First-principles data

Sc4InN3 in P63/mmc | r²SCAN | ΔEf -1.8 eV/atom
Cu12GeV4Te16 in I-43m | r²SCAN | ΔEf -0.2 eV/atom
Li2Ti4N5 in P-3m1 | r²SCAN | ΔEf -1.6 eV/atom
MgRhAl in I4mm | GGA-PBEsol | ΔEf -0.6 eV/atom
sodium disilicate in Cmme | r²SCAN | ΔEf -2.7 eV/atom [measured: Na2Si2O5 (SOL-A): formation enthalpy = -590.36 kcal/mol (298 K)]
SiC in P21/c | r²SCAN | ΔEf -0.2 eV/atom [measured: SiC (phase not stated): formation enthalpy = -0.338 eV/atom (298 K, marked uncertain)]
SrSc4InON2 in Cmcm | r²SCAN | ΔEf -1.8 eV/atom
MgTi2N in P-3m1 | r²SCAN | ΔEf -1.0 eV/atom
Ce7Cu2O16 in Fddd | r2SCAN+U | ΔEf -3.3 eV/atom
Sc4O4N in R-3m | GGA-PBEsol | ΔEf -3.1 eV/atom
Sr5Si3F in I4/mcm | r²SCAN | ΔEf -1.1 eV/atom
PtZn3 in P63/mmc | r²SCAN | ΔEf -0.4 eV/atom
La3P2N in Pnma | HSE | ΔEf -1.6 eV/atom
PbY3Bi4Te12 in R3m | r2SCAN+rVV10 | ΔEf -0.8 eV/atom
Fe2CoRhPd in I4mm | r²SCAN | ΔEf -0.1 eV/atom
Mg2SeS in Pmma | r²SCAN | ΔEf -1.5 eV/atom